Formula & Symmetry & System & Theory & Result \\
\hline
Y2Pd6Al & C2/m & - & r²SCAN & average distance from the Pd site to its first coordination shell 2.839 Å \\
ScHf2NbC4 & P2/m & - & GGA-PBEsol & density of states N(E) averaged over approximately E_F ± 0.2 eV 0.162 states/eV per atom \\
MgLa2HfO6 & R-3 & on the lattice of MgLa2GeO6 & TM & average electron effective mass 1.66 mₑ \\
Sc4TiMnCu6 & P-3m1 & - & r²SCAN & mean atomic volume 15.8 Å³/atom \\